amorphous-phase InGaZnO4, O atom (neighbours In at 2.10 Å (which has 5 O), In at 2.12 Å (5 O), In at 2.13 Å (5 O); 2.85 Å from the defect) at an O vacancy (charge +2; the missing O was bonded to 1 In, 1 Ga and 1 Zn; nearest metals Zn at 2.3 Å, In at 2.6 Å, Ga at 2.7 Å, Zn at 3.2 Å and In at 3.4 Å) | LAK on r2SCAN geometries (remark: such values missed their lab check; a learned potential made the glass) | ¹⁷O quadrupolar coupling constant C_Q: 5.32 MHz | asymmetry parameter η of the electric field gradient tensor: 0.58